{"formula": "Sr₂CaAg₂Al₇", "sg": "C2/m", "case": "neutral point defect V_Al (site 1 of 3), 36-atom cell, chemical potentials of the pure elements", "xc": "vdW-DF-cx", "remark": "doubtful: it includes the strain energy of another functional's geometry", "ΔEf [eV]": 1.60}
{"formula": "Rb₂SrSn₂Se₄", "sg": "C2/m", "case": "(010) slab, 8.4 Å thick film", "xc": "r2SCAN+D3(BJ)-ATM", "electron affinity [eV]": 2.63}
{"formula": "CsKPb₂Br₆", "sg": "Amm2", "xc": "DFT (LDA)", "remark": "doubtful: it includes the strain energy of another functional's geometry", "energy of mixing ΔE_mix (reference states: CsPbBr₃ and KPbBr₃, both in space group Cmcm) [meV per atom]": 0.838}
{"formula": "MgY₂Au", "sg": "P4/mmm", "xc": "r2SCAN+D3(BJ)-ATM", "mean atomic volume [Å3/atom]": 24.7}
{"formula": "LiScTl₂F₆", "sg": "Fm-3m", "case": "neutral point defect V_Sc, periodic cell with 40 atoms", "xc": "DFT (r2SCAN)", "mean outward NN displacement Δr around the defect [Å]": 0.251, "max. displacement of host atoms [Å]": 1.101}
{"formula": "Zr2VSe6", "sg": "R-3", "xc": "HSE12s", "calculated energy band gap [eV]": 0.00}
{"formula": "Ba3Fe2InO9", "sg": "P-3m1", "xc": "hybrid DFT (HSE06)", "density of electronic states g(E) within roughly 0.4 eV on either side of the Fermi level [states/eV per atom]": 0.099, "degree of spin polarisation around EF [%]": 94.32, "largest local magnetic moment (spin contribution) [μ_B]": 3.427}
{"formula": "PtZn3", "sg": "C2/m", "case": "neutral Zn vacancy (site 1 of 3), 32-atom cell", "xc": "BEEF-vdW", "density of electronic states g(E) within roughly 0.4 eV on either side of the Fermi level [states/eV per atom]": 0.306}
{"formula": "Ca₆SnSiO₂", "sg": "Fm-3m", "xc": "hybrid DFT (HSE06)", "enthalpy of formation [eV per atom]": -1.59}
{"formula": "NaMg₂AlSe₄", "sg": "I-42m", "case": "(100) slab, 6.3 Å thick film", "xc": "PET-MAD-S 1.6 (machine-learned potential)", "surface formation energy [J/m^2]": 0.64}
{"formula": "La3Te4", "sg": "I-43d", "case": "Se substituting for Te, 1 in 16", "xc": "optPBE-vdW", "density of electronic states g(E) within roughly 0.4 eV on either side of the Fermi level [states/eV per atom]": 0.928}
{"formula": "KInO₂", "sg": "R-3m", "case": "neutral point defect Kᵢ, 28-atom cell, chemical potentials of the pure elements", "xc": "SevenNet-l3i5 (machine-learned potential)", "ΔEf [eV]": 3.57}
{"formula": "Zr3Ti3GaSb2", "sg": "P-62m", "case": "neutral Sb interstitial, 27-atom cell", "xc": "DFT (r2SCAN)", "max. displacement of host atoms [Å]": 1.553}
{"formula": "NbW₂Mo", "case": "(010)-oriented film, ~9 Å thick, indexed on the ordered crystal's axes, outermost Mo replaced by Co", "xc": "DFT-PBEsol", "remark": "doubtful", "density of electronic states g(E) within roughly 0.2 eV on either side of the Fermi level [states/eV per atom]": 1.057}
{"formula": "BaPtBiO₆", "sg": "P312", "case": "neutral point defect Ptᵢ, periodic cell with 27 atoms", "xc": "DFT-PBEsol", "density of electronic states g(E) within roughly 0.4 eV on either side of the Fermi level [states/eV per atom]": 0.282}
{"formula": "Fe₂Zr₃Si₄", "case": "(010)-oriented film, ~8 Å thick, indexed on the ordered crystal's axes, outermost Fe replaced by Mn", "xc": "DFT (r2SCAN)", "magnetic moment [μB per atom]": 0.62}